r²SCAN predicts that Gd₂NiPt in Fm-3m, cubic has an E_f of -0.71 eV atom⁻¹.
r²SCAN gives CoAlCrS4 in Imma a volume of 17.5 Å³ per atom.